DFT results

HISS + one-dimensional multiphonon theory with HSE06 coupling predicts that the hydrogen–scandium complex (H_i–Sc_Hf) in monoclinic hafnium dioxide (N↑ − N↓ equivalent to 1 μB at q = -1 and 0 μB at q = -2) (remark: one charge is never the lowest (negative U); the pair isn't bound at some charges; one vibration describes it poorly; the carrier changes its orbital on the way; the host also self-traps holes; other routes probably dominate; such values missed their lab check badly, and real capture can be far faster) has a hole capture cross-section σp at 300 K via direct multiphonon emission, defect charge q = -2 before capture of 3e-21 cm².
HSE06 + one-dimensional multiphonon theory gives the nitrogen–hydrogen complex (N_i–H_i) in 4H-carborundum (N↑ − N↓ equivalent to 1 μB at q = +1 and 0 μB at q = 0) (remark: such values missed their lab check badly, and real capture can be far faster) a hole capture cross-section σp at 300 K via direct multiphonon emission, defect charge q = 0 before capture of 2.7e-15 cm², a hole capture cross-section σp at 150 K via direct multiphonon emission, defect charge q = 0 before capture of 3.8e-15 cm², a hole capture cross-section σp at 450 K via direct multiphonon emission, defect charge q = 0 before capture of 2.1e-15 cm², a hole capture coefficient Cp at 300 K by direct multiphonon capture, initial charge state 0 of 2.4e-08 cm³/s and an activation energy of the hole capture cross section near 300 K for charge state 0 of -0.01 eV.
HISS + one-dimensional multiphonon theory with HSE06 coupling gives the vacancy–lithium complex (VN–LiGa) in wurtzite gallium mononitride (N↑ − N↓ equivalent to 1 μB at q = 0 and 0 μB at q = -1, higher-lying local minimum at q = -1) (remark: one charge is never the lowest (negative U); such values missed their lab check badly, and real capture can be far faster) a σn (direct multiphonon, 300 K, q = 0) of 4.4e-18 cm².
HSE06 + one-dimensional multiphonon theory predicts that interstitial N in beta-Si3N4 (P63/m) (net spin 1 μB at charge +2 and 0 μB at charge +1) (remark: such values missed their lab check badly, and real capture can be far faster) has a hole capture cross-section σp at 300 K via direct multiphonon emission, defect charge q = +1 before capture of 2.5e-24 cm², a hole capture cross-section σp at 450 K via direct multiphonon emission, defect charge q = +1 before capture of 2.5e-22 cm² and a hole capture coefficient Cp at 300 K by direct multiphonon capture, initial charge state +1 of 2.9e-17 cm³/s.